Q: What does DFT-r2SCAN give for Y2CTe (space group P63/mmc)?
A: The wavelength (dip in reflectance) is 420 nm and the reflectance (dip in reflectance) is 24 %.

Task: estimate the DFT-r2SCAN result for Co₂VSi (cobalt vanadium silicide) (space group #123).
Answer: wavelength (dip in reflectance) 650 nm and reflectance (dip in reflectance) 51 %